crystal, symmetry, case, functional, remark, result
Hf2Zr2N3, R3m, "(11-20) surface, 4.8 Å film", PBE, -, N(E) within ~0.2 eV of EF 0.776 states/eV per atom
beta-AgLi, "Pm3̄m, #221", -, PBE, -, N(E) within ~0.2 eV of EF 0.291 states/eV per atom; average Fermi velocity 8.930 10⁵ m/s
rock-salt ZrN, Fm-3m, "(001) surface, 18.2 Å film", r2SCAN, -, N(E) within ~0.2 eV of EF 0.313 states/eV per atom
TaSi₂C₂Sn, "P3m1, #156", "(112̄0) facet, t_film = 7.8 Å", PBE, -, N(E) within ~0.2 eV of EF 0.337 states/eV per atom
MoGeSi, "I4mm, #107", "(1 1 0) facet, t_film = 7.0 Å", PBEsol+SOC, -, N(E) within ~0.2 eV of EF 0.712 states/eV per atom
PtIrGeSi, "Pmc2₁, #26", "(0 1 0) facet, t_film = 12.2 Å", PBE, -, N(E) within ~0.2 eV of EF 0.210 states/eV per atom
tetragonal tin monophosphide, -, "(1 0 0) facet, t_film = 9.7 Å", PBE, doubtful, N(E) within ~0.2 eV of EF 0.629 states/eV per atom
GaLa₃, "Pm3̄m, #221", -, PBE, -, N(E) within ~0.2 eV of EF 1.339 states/eV per atom; average Fermi velocity 3.141 10⁵ m/s
Sm₂O₂Te, "I4/mmm, #139", "(1 0 1) facet, t_film = 7.5 Å", PBEsol, -, N(E) within ~0.2 eV of EF 2.811 states/eV per atom; spin polarisation in the vicinity of the Fermi level 96.40 %; maximum local spin moment 5.147 μ_B
Al₃CuIr, "P3m1, #156", -, revPBE, -, N(E) within ~0.2 eV of EF 0.201 states/eV per atom
molybdenum diarsenide, "C2/m, #12", -, r2SCAN, -, N(E) within ~0.2 eV of EF 0.327 states/eV per atom
MoPt2-type VPt2, Immm, "(010) surface, 7.6 Å film", PBE, -, N(E) within ~0.2 eV of EF 1.113 states/eV per atom
niobium diantimonide, "C2/m, #12", "(0 1 0) facet, t_film = 3.6 Å", r2SCAN, -, N(E) within ~0.2 eV of EF 0.639 states/eV per atom
SnTiS₄, "C2/m, #12", "2D slab, 2L", PBE+rVV10L, doubtful, N(E) within ~0.2 eV of EF 0.136 states/eV per atom
RuNiGeSi, P21, "(001) surface, 13.9 Å film", PBE, -, N(E) within ~0.2 eV of EF 0.450 states/eV per atom
Ti₃Pb, "P6₃/mmc, #194", "(0001) facet, t_film = 9.4 Å", LDA, -, N(E) within ~0.2 eV of EF 1.530 states/eV per atom
WSnS2Te2, Imm2, "(110) surface, 16.1 Å film", revPBE, -, N(E) within ~0.2 eV of EF 0.263 states/eV per atom
MnP-type PdSi, Pnma, -, PBE, -, N(E) within ~0.2 eV of EF 0.288 states/eV per atom
B2 AuMg, "Pm3̄m, #221", "(1 1 0) facet, t_film = 6.9 Å", LDA, -, N(E) within ~0.2 eV of EF 0.413 states/eV per atom
Si3C2Ge, Imm2, "(100) surface, 4.7 Å film", PBEsol, -, N(E) within ~0.2 eV of EF 0.544 states/eV per atom
SnCuAg₂, "P2₁/m, #11", "(0 1 0) facet, t_film = 9.1 Å", LDA, "doubtful: the k-mesh, or the interpolation on it, may be too coarse", N(E) within ~0.2 eV of EF 0.289 states/eV per atom
ScSbSeTe₂, "R3m, #160", -, LDA, doubtful, N(E) within ~0.2 eV of EF 0.020 states/eV per atom
InPtLa, "P6̄2m, #189", -, r2SCAN+SOC, -, N(E) within ~0.2 eV of EF 0.675 states/eV per atom
Ga₄In₂Au₃, "P3̄m1, #164", "(0001) facet, t_film = 10.8 Å", PBEsol, -, N(E) within ~0.2 eV of EF 0.357 states/eV per atom